First-principles data

compound; case; method; remark; result
a-In₂O₃; "O atom (bonded to 4 In; 3.31 Å from the defect) at interstitial H (charge -1; as a hydroxyl; nearest metals In at 2.3 Å, In at 2.6 Å, In at 2.7 Å, In at 2.8 Å and In at 3.0 Å)"; r2SCAN meta-GGA; "such values missed their lab check; a learned potential made the glass; it may ionize in a larger cell; metals trap two of the electrons, and in HSE06 such forms are almost never as stable as charge +1; includes a lasting rearrangement of the glass"; "¹⁷O quadrupolar coupling constant C_Q -1.24 MHz; asymmetry parameter of the nuclear quadrupole interaction 0.61"
amorphous InGaZnO4 (cooled at 270 K/ps); O atom (bonded to 1 In and 2 Ga at 1.84 to 2.14 Å), defect-free, quenched sample 2; r2SCAN meta-GGA; "such values missed their lab check; a learned potential made the glass"; "¹⁷O quadrupolar coupling constant C_Q 5.02 MHz; asymmetry parameter of the nuclear quadrupole interaction 0.51"
amorphous In-Zn oxide (In:Zn = 1:1); O atom (bonded to 3 In and 1 Zn at 1.97 to 2.22 Å), defect-free, quenched sample 3; r2SCAN meta-GGA; "such values missed their lab check; a learned potential made the glass"; "¹⁷O quadrupolar coupling constant C_Q -1.88 MHz; asymmetry parameter of the nuclear quadrupole interaction 0.53"
amorphous phase of In-Ga-Zn-O with 5:1:6 cation stoichiometry; "O atom (bonded to 2 In, 1 Ga and 1 Zn; 3.51 Å from the defect) at interstitial H (charge -1; as H on metal; nearest metals Zn at 1.6 Å, In at 2.0 Å, Zn at 3.0 Å, Ga at 3.1 Å and Zn at 3.2 Å)"; LAK on r2SCAN geometries; "such values missed their lab check; a learned potential made the glass; usually not the lowest form at this charge"; ¹⁷O quadrupolar coupling constant C_Q 1.12 MHz
amorphous In-Ga-Zn oxide (In:Ga:Zn = 1:1:4); "O atom (bonded to 2 In and 1 Zn; 2.69 Å from the defect) at an O vacancy (charge +2; the missing O was bonded to 1 In, 1 Ga and 2 Zn; nearest metals Ga at 2.0 Å, Zn at 2.1 Å, Zn at 2.6 Å, In at 2.7 Å and Zn at 3.2 Å)"; HSE06 on r2SCAN geometries; "such values missed their lab check; a learned potential made the glass; includes a lasting rearrangement of the glass"; ¹⁷O quadrupolar coupling constant C_Q 5.10 MHz
amorphous phase of In-Ga-Zn-O with 1:1:2 cation stoichiometry; "O atom (bonded to 2 In and 2 Zn; 2.83 Å from the defect) at an O vacancy holding one H (charge -1; as H on metal; the missing O was bonded to 1 In, 1 Ga and 2 Zn; nearest metals Zn at 1.9 Å, Zn at 1.9 Å, In at 2.5 Å, Ga at 2.9 Å and In at 3.4 Å)"; r2SCAN meta-GGA; "such values missed their lab check; a learned potential made the glass; it may ionize in a larger cell; metals trap two of the electrons, and in HSE06 such forms are almost never as stable as charge +1; includes a lasting rearrangement of the glass"; "¹⁷O quadrupolar coupling constant C_Q -1.65 MHz; asymmetry parameter of the nuclear quadrupole interaction 0.54"
amorphous phase of In-Ga-Zn-O with 2:1:2 cation stoichiometry; "O atom (bonded to 2 In, 1 Ga and 1 Zn; to 1 In, 1 Ga and 1 Zn without the defect; 3.16 Å from the defect) at interstitial H (charge -1; as a hydroxyl; nearest metals Zn at 2.5 Å, In at 2.7 Å, Ga at 2.7 Å, Ga at 2.9 Å and Ga at 3.0 Å)"; HSE06 on r2SCAN geometries; "such values missed their lab check; a learned potential made the glass; it may ionize in a larger cell; metals trap two of the electrons, and in HSE06 such forms are almost never as stable as charge +1; includes a lasting rearrangement of the glass"; ¹⁷O quadrupolar coupling constant C_Q -3.01 MHz
amorphous phase of In-Ga-Zn-O with 3:1:1 cation stoichiometry; O atom (bonded to 1 In, 2 Ga and 1 Zn at 1.87 to 2.61 Å), defect-free, quenched sample 3; r2SCAN meta-GGA; "such values missed their lab check; a learned potential made the glass"; "¹⁷O quadrupolar coupling constant C_Q 4.43 MHz; asymmetry parameter of the nuclear quadrupole interaction 0.17"
amorphous oxide of In and Ga in the atomic ratio 3:1; "O atom (bonded to 3 Ga; 3.00 Å from the defect) at an O vacancy holding one H (charge +1; as H on metal; the missing O was bonded to 1 In and 2 Ga; nearest metals Ga at 1.7 Å, In at 2.2 Å, Ga at 2.4 Å, Ga at 2.7 Å and Ga at 3.5 Å)"; r2SCAN meta-GGA; "such values missed their lab check; a learned potential made the glass"; "¹⁷O quadrupolar coupling constant C_Q 7.13 MHz; asymmetry parameter of the nuclear quadrupole interaction 0.36"
amorphous Ga2O3; "O atom (bonded to 3 Ga; 3.11 Å from the defect) at an O vacancy holding one H (charge +1; as H on metal; the missing O was bonded to 3 Ga; nearest metals Ga at 1.8 Å, Ga at 1.8 Å, Ga at 2.6 Å, Ga at 3.1 Å and Ga at 3.4 Å)"; HSE06 on r2SCAN geometries; "such values missed their lab check; a learned potential made the glass; the sign means little, as η is near 1"; ¹⁷O quadrupolar coupling constant C_Q 6.29 MHz
amorphous In-Ga-Zn oxide (In:Ga:Zn = 2:2:1); O atom (bonded to 1 In, 1 Ga and 1 Zn at 1.82 to 2.17 Å), defect-free, quenched sample 6; r2SCAN with semicore states; "such values missed their lab check; a learned potential made the glass"; ¹⁷O quadrupolar coupling constant C_Q 4.51 MHz
amorphous In-Ga-Zn oxide (In:Ga:Zn = 3:2:1); O atom (bonded to 1 In, 1 Ga and 1 Zn at 1.81 to 2.05 Å), defect-free, quenched sample 1; HSE06 on r2SCAN geometries; "such values missed their lab check; a learned potential made the glass"; ¹⁷O quadrupolar coupling constant C_Q 3.82 MHz